Simulation summary

At the r2SCAN level, monoclinic AgBiF5K in No. 15 shows a mean atomic volume of 18.6 Å^3/atom.

According to r2SCAN, CaCrRhP2 in I-4m2 (remark: metallic, and in good metals electrons carry most of the heat) has a Pugh ratio (K/G) of 1.45, a longitudinal acoustic velocity of 6.31 km s⁻¹, a transverse sound velocity of 3.78 km s⁻¹, an average elastic wave velocity vm of 4.18 km s⁻¹, a TD of 495 K and a theoretical minimum κL of 1.2 W/(m·K).